B3LYP-D4/C-PCM with no outer waters predicts that aqueous [WOF(OH)3]⁻ (distorted trigonal bipyramidal, doublet) has a bond length from W to F of 1.989 Å, a bond length from W to oxo of 1.733 Å and a bond length from W to hydroxide of 1.976 Å.